Crystal, Theory, Remark, "Forward barrier E_a,fwd, referenced to the adsorbed reactant [eV]"
"H-transfer step from adsorbed CH3CH2CH2C to the Ir(100) surface, CH3CH2CH2C* → CH3CH2CHC* + H*", r2SCAN+rVV10//rev-vdW-DF2, the same calculation in rev-vdW-DF2 missed its lab check, 0.62